Computed values

With HSE, we obtain for hydrogen interstitial defect in a-In-Zn-O, In/Zn = 1/3 (averaged across samples) (remark: a learned potential made the glass; not checked against measurements; the RPA puts such levels lower in energy; some of its traps are shallow in r2SCAN, and may ionise in a larger cell) a transition level below conduction band (+1/-1, between each charge's most stable site) of -0.96 eV.
With HISS, we obtain for a stack of SiO2 on Si(001) (model 4) (interface 1) (remark: one small model of the interface; the same calculation in HSE06 missed its lab check) a valence band offset (VBM of Si less that of amorphous SiO2) of 3.86 eV and a conduction band offset (CBM of amorphous SiO2 less that of Si) of 3.27 eV.